Tl3AlNi6Y2 in C2/m, +2% biaxial strain in the (100) plane
functional: vdW-DF-C09
density of electronic states g(E) within roughly 0.4 eV on either side of the Fermi level: 0.883 states/eV per atom

CrOBrCl3 in P1, on the lattice of MoOBrCl3
functional: rev-vdW-DF2
density of electronic states g(E) within roughly 0.4 eV on either side of the Fermi level: 0.655 states/eV per atom
near-E_F spin polarization: 22.08 %
highest spin moment of any atom: 0.431 μB

Pb2CoIr in P4/mmm
functional: MACE-MPA-0 (machine-learned potential)
lowest zone-centre optic mode frequency (negative when imaginary): 64.01 cm^-1

YSb2 in P4/nmm
functional: MACE-MPA-0 (machine-learned potential)
E_f: -0.68 eV per atom

Fe5Pt6Co in Cmmm
functional: PBEsol
distance from cobalt to the furthest atom in its first coordination sphere: 2.651 Å

VZrHf2N4 in Pmmm
functional: PBEsol+DMFT
largest paramagnetic-state d-shell local moment at long times: 2.191 μB
maximum instantaneous local moment of a d shell: 2.556 μB

NbHfSr2S6 in P4/mmm
functional: r²SCAN
density of electronic states g(E) within roughly 0.2 eV on either side of the Fermi level: 0.220 states/eV per atom

CaF2 in Pnma
functional: HLE17
electron effective mass m*: 1.64 m_0

PbMn3 in P4mm
functional: MACE-MPA-0 (machine-learned potential)
remark: doubtful
polycrystalline shear modulus in the Voigt-Reuss-Hill approximation: 40.65 GPa
Young's modulus E in the Hill approximation: 100.8 GPa
c11: 99.12 GPa
c12: 47.30 GPa
c13: 47.32 GPa
c33: 99.11 GPa

Ti3NbNi2 in P4/mmm
functional: LDA
E_f: -0.24 eV per atom

ordered Na2CuI2.5Cl0.5 in C2/m
functional: SevenNet-l3i5 (machine-learned potential)
atomic volume: 29.6 Å³ per atom

SnAgFrCl2F4 in C2
functional: r²SCAN
atomic volume: 25.7 Å³ per atom